Computed values

Calculations on CsScTe₂ [No. 166] with HSE06 yield a harmonic mean of the directional hole effective masses of 0.314 m_e. With vdW-DF-cx, we obtain for CaLaSeTe [No. 99] (4:4 superlattice) a N(E) within ~0.4 eV of EF of 0.398 states/eV per atom.